DFT results

Formula & Space group & System & Method & Remark & Result \\
\hline
monoclinic C$_{4}$H$_{4}$O$_{2}$ & P2$_{1}$, no. 4 & at 1 GPa & DFT-LDA & doubtful & reciprocal of the direction-averaged inverse hole effective mass 2.658 m_0 \\
rhombohedral ordered AlP$_{0.2}$Sb$_{0.8}$ & R3m, no. 160 & (0001) biaxial strain, ε = +0.5% & r2SCAN+rVV10 & - & reciprocal of the direction-averaged inverse hole effective mass 0.227 m_0 \\
orthorhombic Th$_{4}$N$_{2}$As$_{2}$SO & C222, no. 21 & - & LAK & - & reciprocal of the direction-averaged inverse hole effective mass 0.348 m_0 \\
monoclinic C$_{20}$H$_{28}$Cl$_{2}$O$_{4}$ & P2$_{1}$/c, no. 14 & - & rVV10 & doubtful & reciprocal of the direction-averaged inverse hole effective mass 5.349 m_0 \\
Na5H4F & R-3m & -0.5% biaxial strain in the (0001) plane & r2SCAN meta-GGA & - & reciprocal of the direction-averaged inverse hole effective mass 2.294 m_0; elastic strain energy 0.128 meV per atom; mean in-plane stress σ$_{∥}$ (positive = tensile) -0.350 GPa \\
monoclinic ScO$_{2}$ & C2/m, no. 12 & (001) in-plane biaxial strain of +2.4%, no out-of-plane cell relaxation & BLYP & - & reciprocal of the direction-averaged inverse hole effective mass 2.005 m_0 \\
AgTaO3 & Pm-3m & - & mBJ+SOC & - & reciprocal of the direction-averaged inverse hole effective mass 1.872 m_0 \\
triclinic C$_{2}$F$_{6}$Hg$_{2}$O$_{6}$S$_{2}$ & P$\bar{1}$, no. 2 & at 1.5 GPa & rVV10 & doubtful & reciprocal of the direction-averaged inverse hole effective mass 4.703 m_0 \\
trigonal Al$_{6}$Te$_{2}$Se$_{3}$S & P3m1, no. 156 & (0001) biaxial strain, ε = -1% & r2SCAN+D3(BJ) & - & reciprocal of the direction-averaged inverse hole effective mass 0.327 m_0; elastic strain energy 1.960 meV per atom; mean in-plane stress σ$_{∥}$ (positive = tensile) -1.194 GPa \\
monoclinic ScAg$_{3}$As$_{2}$O$_{8}$ & C2/m, no. 12 & - & MS2 & doubtful & reciprocal of the direction-averaged inverse hole effective mass 3.734 m_0 \\
TiPbP2O8 & C2/m & in the unit cell of CaTiP2O8 & r2SCAN meta-GGA & - & reciprocal of the direction-averaged inverse hole effective mass 1.032 m_0 \\
tetragonal YGaO$_{3}$ & P4mm, no. 99 & - & TASK & doubtful & reciprocal of the direction-averaged inverse hole effective mass 1.005 m_0 \\
monoclinic Na$_{4}$Y$_{2}$ScInS$_{8}$ & C2/m, no. 12 & - & DFT (PBEsol) & - & reciprocal of the direction-averaged inverse hole effective mass 0.506 m_0 \\
cubic NaBa$_{4}$Ta$_{3}$O$_{12}$ & Im$\bar{3}$m, no. 229 & applied [110]–[001] shear of +4.5% & r2SCAN meta-GGA & doubtful: the result may have an error that comes from the set-up or the analysis & reciprocal of the direction-averaged inverse hole effective mass 1.091 m_0 \\
orthorhombic Ta$_{2}$Co$_{2}$AlAs & Ama2, no. 40 & - & DFT (PBEsol) & - & reciprocal of the direction-averaged inverse hole effective mass 0.504 m_0; energy relative to the I$\bar{4}$2d ordering 7.474 meV per atom \\
hexagonal CaCdPH & P6$_{3}$mc, no. 186 & (0001) biaxial strain, ε = -2% & r2SCAN meta-GGA & - & reciprocal of the direction-averaged inverse hole effective mass 0.523 m_0; elastic strain energy 6.122 meV per atom; mean in-plane stress σ$_{∥}$ (positive = tensile) -2.538 GPa \\
orthorhombic CsMg$_{2}$Cd$_{2}$As$_{3}$ & Pmmm, no. 47 & - & v2-sregTM & - & reciprocal of the direction-averaged inverse hole effective mass 0.337 m_0 \\
tetragonal MgAs$_{2}$O$_{6}$ & P$\bar{4}$2$_{1}$m, no. 113 & - & HLE17 & doubtful & reciprocal of the direction-averaged inverse hole effective mass 2.933 m_0 \\
Tl2SeCl4Br2 & I4/mmm & +3% biaxial strain in the (001) plane, other dimensions held & DFT-LDA & doubtful & reciprocal of the direction-averaged inverse hole effective mass 1.440 m_0 \\
tetragonal Ga$_{3}$BP$_{4}$ & I$\bar{4}$2m, no. 121 & at 3 GPa & r2SCAN meta-GGA & - & reciprocal of the direction-averaged inverse hole effective mass 0.263 m_0 \\
monoclinic ZrMoWO$_{8}$ & Cm, no. 8 & - & GLLB-SC & doubtful & reciprocal of the direction-averaged inverse hole effective mass 2.531 m_0 \\
monoclinic ordered Hf$_{0.5}$Zr$_{0.5}$Mo$_{2}$O$_{8}$ & C2, no. 5 & - & AM05 & doubtful & reciprocal of the direction-averaged inverse hole effective mass 2.143 m_0 \\
monoclinic C$_{16}$H$_{28}$CuN$_{2}$O$_{2}$ & C2/c, no. 15 & - & rVV10 & doubtful: the cell isn't fully relaxed & reciprocal of the direction-averaged inverse hole effective mass 5.303 m_0; largest local magnetic moment (spin contribution) 0.537 μ_B \\
rhombohedral SrPtBr$_{6}$ & R$\bar{3}$, no. 148 & - & r2SCAN meta-GGA & - & reciprocal of the direction-averaged inverse hole effective mass 1.952 m_0; Hill-averaged shear modulus G$_{H}$ 9.79 GPa; polycrystalline Young's modulus (Hill) 25.85 GPa; stiffness matrix element C11 36.75 GPa; stiffness matrix element C12 14.46 GPa \\